DFT results

According to DFT-r2SCAN, YSc2MgO (space group P4/mmm) has a formation energy per atom of -1.30 eV/atom.
At the DFT-r2SCAN level, Sr₃CuGe₃ (space group C2/m) shows a density of states at the Fermi level of 0.33 per eV per atom.